Computed values

B1 Ge1 Sc3 (space group Pm-3m) / PBE / total magnetic moment per atom: 0.00 μB/atom
Ge1 Ni2 Si1 Ti2 (space group P-4m2) / r²SCAN / density: 6.00 g cm⁻³ / decomposition energy (negative if stable): 23 meV atom⁻¹ / crystal binding energy relative to isolated atoms: 5.32 eV per atom
K1 Na1 O1 (space group P63/mmc) / r²SCAN / calculated minimum direct energy gap: 2.68 eV
brannerite-type MnV2O6 (space group C2/m) / r2SCAN+rVV10 / density: 4.28 g cm⁻³ / decomposition energy (negative if stable): -12 meV atom⁻¹ / crystal binding energy relative to isolated atoms: 5.88 eV per atom
Cr3 S8 (space group R-3) / r²SCAN / largest atom-resolved magnetic moment: 2.68 μB / μ_0M: 0.48 T / FM stabilisation energy against the most favourable competing order: 124 meV per magnetic atom
AgTaS3 (space group Cmcm) / r2SCANh / formation enthalpy: -0.83 eV per atom
Mg1 Se4 V2 (space group I41/amd) / r²SCAN / conduction band edge spin splitting: 0.81 eV
Mn3 O6 Sb2 (space group P1) / r2SCAN+U / total magnetic moment per atom: 0.45 μB/atom